Formula, Case, Method, Remark, a-axis high-frequency permittivity ε_∞, Electronic dielectric constant ε_∞ along b, High-frequency dielectric constant along c
rutile-structured TiO2 with 1 lanthanum substituted for titanium and 1 interstitially incorporated lithium per 8 formula units, "most stable ordering identified (P1), optimized at zero stress, undistorted rutile axes labeled so that a ≤ b", DFT (PBEsol), the same calculation in PBEsol on the r2SCAN+rVV10 structure missed its lab check; the rutile cell is partly reconstructed, 5.19, 5.29, 6.34
8-formula-unit anatase TiO2 cell containing 2 substitutional Al_Ti and 2 interstitial H_i, "lowest in energy of the arrangements tried, cell shape and volume relaxed, space group P21, parent anatase cell axes with a ≤ b", DFT-LDA, the same calculation in PBEsol on the r2SCAN+rVV10 structure missed its lab check, 6.02, 6.02, 5.02